Calculated properties

compound & symmetry & case & theory & longitudinal modulus C$_L$ as entered in AMSET [GPa] \\
\hline
ZnAlON & Pmc2$_1$ & temperature: 300, carriers: holes, doping: 19 & DFT (r2SCAN) & 259 \\
Cd$_4$ZnSe$_5$ & I-4 & temperature: 900, bands: hse06, carriers: electrons, doping: 19 & strained cells' stresses (r²SCAN+rVV10) & 79 \\
AgCuAl$_2$S$_4$ & I-42m & - & strained cells' stresses (r²SCAN) & 118 \\
Ag$_2$GaBS$_4$ & I-4 & temperature: 600, bands: hse06, carriers: electrons, doping: 19 & strained cells' stresses (r²SCAN) & 109 \\
NaLaSe4 & P4/nbm & temperature: 600, carriers: electrons, doping: 19 & strained cells' stresses (r²SCAN+rVV10) & 69 \\
Tl$_2$BiSbTe$_4$ & P2/m & - & strained cells' stresses (r²SCAN+rVV10) & 63 \\
PS$_2$ & P2$_1$ & - & strained cells' stresses (r²SCAN+rVV10) & 27 \\
silicon(II) sulfide & Cmc2$_1$ & - & strained cells' stresses (r²SCAN+rVV10) & 63 \\
Sb$_2$SeS$_2$ & R-3m & - & strained cells' stresses (r²SCAN+rVV10) & 65 \\
MgZn$_4$Te$_5$ & P3m1 & - & strained cells' stresses (r²SCAN) & 75 \\
Hg$_2$GeSiP$_4$ & I-4 & - & strained cells' stresses (r²SCAN) & 137 \\
Hg$_2$ZnTe$_2$S & Cmc2$_1$ & - & strained cells' stresses (r²SCAN+rVV10) & 75 \\
CuPdSbS$_3$ & P2$_1$2$_1$2$_1$ & temperature: 600, carriers: holes, doping: 19 & strained cells' stresses (r²SCAN+rVV10) & 94 \\
Cu$_2$MgSnTe$_4$ & I-42m & - & strained cells' stresses (r²SCAN+rVV10) & 76 \\
AgZnGaTe$_3$ & Cm & - & strained cells' stresses (r²SCAN) & 74 \\